Computed values

formula, space group, system, method, remark, result
Ir2Pu, Fd-3m, "Ca_Pu, 1 in 8", r2SCAN, -, density of electronic states g(E) within roughly 0.4 eV on either side of the Fermi level 1.315 states/eV per atom; spin polarization near the Fermi level 62.65 %; net magnetic moment of the simulation cell (spin only) 33.26 Bohr magnetons; highest spin magnetic moment among all atomic sites 4.862 Bohr magnetons
As4Cu4Sr3, P-3m1, -, HSE06, -, density of electronic states g(E) within roughly 0.4 eV on either side of the Fermi level 0.312 states/eV per atom
IrNi, Pmmn, -, PBEsol, -, density of electronic states g(E) within roughly 0.4 eV on either side of the Fermi level 1.436 states/eV per atom
Mg5RhAg, P4/mmm, "Ru substituting for Rh, 1 in 4", HSE06, -, density of electronic states g(E) within roughly 0.4 eV on either side of the Fermi level 0.337 states/eV per atom
Hf3S7SeTa, P3m1, -, BEEF-vdW, doubtful, density of electronic states g(E) within roughly 0.4 eV on either side of the Fermi level 0.228 states/eV per atom
Fe4Ge2Zr, P42/mnm, -, HISS, -, density of electronic states g(E) within roughly 0.4 eV on either side of the Fermi level 0.319 states/eV per atom; spin polarization near the Fermi level -41.32 %; highest spin magnetic moment among all atomic sites 3.142 Bohr magnetons
AlC3Hf2Ta, R3m, -, PBEsol, -, density of electronic states g(E) within roughly 0.4 eV on either side of the Fermi level 0.367 states/eV per atom
Al5NbRh4, P4/mmm, "Ta_Nb, 1 in 4", PBEsol, -, density of electronic states g(E) within roughly 0.4 eV on either side of the Fermi level 0.349 states/eV per atom
InAl5N5As, P3m1, "Pb substituting for In, 1 in 4", PBEsol, -, density of electronic states g(E) within roughly 0.4 eV on either side of the Fermi level 0.095 states/eV per atom
YAgAl2, C2/m, -, r2SCAN, -, density of electronic states g(E) within roughly 0.4 eV on either side of the Fermi level 0.484 states/eV per atom
Mo2S5Se3Ta2, P3m1, "V_Se (q = 0) (site 2 of 3), 48-atom cell", HSE06+D3(BJ), "doubtful: the cells may differ in a second way, such as a distortion that only some of them made, so their differences needn't come from the stated change", density of electronic states g(E) within roughly 0.4 eV on either side of the Fermi level 0.306 states/eV per atom
CNb, P63/mmc, "V_C (q = 0) (site 1 of 2), 48-atom cell", HSEsol, -, density of electronic states g(E) within roughly 0.4 eV on either side of the Fermi level 0.329 states/eV per atom